compound  symmetry  functional  elastic stiffness c44 [GPa]  ν (Hill average)  theoretical Vickers hardness (Hv, empirical model) [GPa]  longitudinal wave velocity of the polycrystalline aggregate [km/s]  isotropic aggregate VS [km/s]  Debye temperature from elastic wave velocities [K]
In2Ga3N5  R3m  GFN1-xTB (tight binding)  36.79  0.301  6.217  4.976  2.654  362.4